DFT results

ωB97X-D3(BJ) predicts that gaseous HfI(NMe2)3⁺ (doublet, cation of: tris(dimethylamido)iodohafnium) has a minimum Hirshfeld fragment spin population ρ_s among the NMe₂ ligands of 0.00 and a max. Hirshfeld spin on one NMe2 ligand of 0.91.

ωB97X-D3(BJ) gives gaseous Sn(iPr)(NMe2)3⁺ (doublet, cation of: tris(dimethylamido)(isopropyl)tin) a minimum Hirshfeld fragment spin population ρ_s among the NMe₂ ligands of 0.00 and a max. Hirshfeld spin on one NMe2 ligand of 0.95.

ωB97X-D3(BJ) gives gaseous SiI(NMe2)3⁺ (doublet, cation of: tris(dimethylamino)iodosilane) a minimum Hirshfeld fragment spin population ρ_s among the NMe₂ ligands of 0.00 and a max. Hirshfeld spin on one NMe2 ligand of 0.49.

ωB97X-D3(BJ) gives gaseous SiEt(NMe2)2 (name: bis(dimethylamido)(ethyl)silicon) a minimum Hirshfeld fragment spin population ρ_s among the NMe₂ ligands of 0.11 and a max. Hirshfeld spin on one NMe2 ligand of 0.13.